Relaxed structures from a DFT study of the reaction NbI5* → NbI4* + I* on Si-terminated NbSi2(10-12) precovered with 5.2 I per nm²

They can include metastable forms and reference structures, such as a clean host or a free molecule. Learned potentials proposed many of the starting structures, and made any amorphous part.

A slab (I8Nb27Si60), relaxed in rev-vdW-DF2 with the first 45 atoms held:
95
Lattice="14.3393 0 0 -4.658 10.7008 0 0 0 30" pbc="T T F"
Si 10.837 1.617 6
Si 6.56 2.243 6.037
Si -0.275 5.184 6
Si 9.787 5.81 6.037
Si 2.952 8.751 6
Si -1.325 9.377 6.037
Si 13.782 0.504 6.487
Si 2.67 4.071 6.487
Si 5.897 7.638 6.487
Nb 8.364 0.541 6.881
Si 4.105 1.081 6.863
Nb 11.592 4.108 6.881
Si 7.332 4.648 6.863
Nb 0.479 7.674 6.881
Si 10.559 8.215 6.863
Nb 0.284 2.986 7.313
Nb 3.511 6.553 7.313
Nb 6.738 10.12 7.313
Nb 1.702 0.082 7.744
Nb 4.929 3.648 7.744
Nb 8.156 7.215 7.744
Si 9.119 3.031 7.763
Si -1.993 6.598 7.763
Si 1.234 10.165 7.763
Si 12.238 1.901 8.138
Si 1.126 5.468 8.138
Si 4.353 9.035 8.138
Si 6.803 2.023 8.588
Si 2.526 2.649 8.626
Si 10.03 5.59 8.588
Si 5.753 6.216 8.626
Si -1.082 9.157 8.588
Si 8.981 9.783 8.626
Si 9.748 0.911 9.076
Si -1.364 4.478 9.076
Si 1.863 8.045 9.076
Nb 4.331 0.947 9.47
Si 0.071 1.487 9.451
Nb 7.558 4.514 9.47
Si 3.298 5.054 9.451
Nb 10.785 8.081 9.47
Si 6.525 8.621 9.451
Nb 10.589 3.393 9.901
Nb -0.523 6.96 9.901
Nb 2.704 10.526 9.901
Nb 12.008 0.494 10.281
Si 5.093 3.433 10.326
Nb 0.903 4.072 10.285
Si 8.323 7.001 10.323
Nb 4.127 7.636 10.288
Si -2.787 10.567 10.322
Si 8.221 2.297 10.706
Si 11.452 5.859 10.707
Si 0.339 9.432 10.703
Si 12.831 3.047 11.122
Si 1.727 6.638 11.148
Si 4.952 10.203 11.147
Si 2.686 2.409 11.237
Si 5.915 5.978 11.24
Si 9.141 9.546 11.24
Si 5.734 1.31 11.749
Si 8.952 4.878 11.742
Si -2.146 8.443 11.743
Nb 0.279 1.38 11.999
Nb 3.503 4.955 11.992
Nb 6.73 8.522 11.993
Si 10.483 1.862 12.182
Si -0.623 5.429 12.185
Si 2.587 8.992 12.174
Nb 3.353 0.205 12.435
Nb 6.574 3.774 12.442
Nb 9.806 7.342 12.438
Nb 8.004 0.812 12.84
Nb 0.123 7.951 12.839
Si 12.254 0.322 12.911
Si 1.189 3.943 12.907
Nb 11.212 4.398 12.866
Si 4.389 7.5 12.909
Si 4.208 2.752 13.112
Si 7.444 6.328 13.111
Si -3.655 9.882 13.101
Si -1.162 2.896 13.525
Si 8.905 3.105 13.515
Si -2.197 6.697 13.515
Si 1.024 10.252 13.514
Si 2.147 6.49 13.736
Si 5.322 9.999 13.735
I 3.128 1.506 15.127
I 6.378 5.095 15.11
I 9.626 8.652 15.119
I 6.925 0.462 15.559
I 10.128 4.036 15.587
I -0.942 7.606 15.561
I 2.559 5.836 16.17
I 5.776 9.388 16.174
